Sr4Pt2Au (#166) was studied in r²SCAN, where its bulk modulus equals 42 GPa. Within r²SCAN, Rh2Sn5 (C2/c) is found to have a calculated band gap of 0.00 eV. Within r²SCAN, SrPa2PuO8 (#119) is found to have an E_above_hull of 33 meV per atom, a cohesive energy per atom of 7.14 eV/atom, a calculated density of 9.51 g cm⁻³ and an energy of formation including the spin-orbit interaction of -3.784 eV/atom. La5MgZn4 (#123) was studied in r²SCAN, where its abs. cross section per particle volume (small sphere in water, 400–700 nm) equals 19 μm²/μm³ and its abs. cross section per particle volume (small sphere in water, 700–1350 nm) equals 4.8 μm²/μm³.